{"formula": "As substituting for one Al atom at a depth of 2.9 Å in Al-terminated NiAl(100)", "xc": "rev-vdW-DF2", "height of As above the clean surface's top atoms [Å]": -2.84, "displacement of As from the lattice site [Å]": 0.02, "distance from As to the nearest Ni [Å]": 2.49, "distance from As to the nearest Al [Å]": 2.90, "Bader charge of As [e]": -0.34, "largest displacement of a host atom [Å]": 0.06}